Simulation summary

crystal; symmetry; system; theory; theoretical Eg (direct) [eV]; expt.
PbCaAg2Br6; No. 146; -; vdW-DF; 2.722; -
CdNaPO4; No. 82; -; vdW-DF3-opt2; 3.527; -
ordered Ga0.5Al0.5As0.25Sb0.75; No. 160; using the Ga2Al2PSb3 cell parameters; HSE06 hybrid DFT; 0.212; -
Ga2In2BAs5; No. 119; -; HISS; 0.971; -
α-KrF2; -; under 4 GPa; HISS; 6.313; -
ordered In0.5Ga0.5As0.25P0.75; No. 160; under 2 GPa; r2SCAN meta-GGA; 0.351; -
ordered Sc0.5Ga0.25Al0.25N; No. 123; -; HSE12; 2.307; -
Mg2GeO4; No. 74; -; HSE06 hybrid DFT; 5.072; Mg2GeO4 (spinel, Fd-3m): optical gap = 5.1 eV (film, spectroscopic ellipsometry)